* low-density a-InGaZnO$_{4}$ (ρ = 5.24 g/cm³), H atom (of a hydroxyl; nearest O at 0.968 and 2.41 Å; its O has Ga at 1.96 Å (which has 5 O), Zn at 1.98 Å (4 O)) at interstitial H (charge -1; as a hydroxyl; nearest metals Ga at 2.4 Å, Zn at 2.5 Å, Ga at 3.1 Å, Ga at 3.6 Å and Zn at 3.6 Å): r²SCAN (remark: such values missed their lab check, which had only other elements; a learned potential made the glass; it may ionize in a larger cell; metals trap two of the electrons, and in HSE06 such forms are almost never as stable as charge +1; includes a lasting rearrangement of the glass) C_Q (e²qQ/h) of ²H 0.292 MHz, η$_{Q}$ 0.06